{"compound": "rhombohedral Mg3CrO6", "space_group": "R3, no. 146", "method": "r2SCAN", "density [g/cm³]": 3.698, "mean distance to the nearest neighbour [Å]": 1.879, "lattice constant a [Å]": 5.062, "lattice constant c [Å]": 13.41, "mean distance from the Cr site to its 6 nearest neighbours [Å]": 1.856}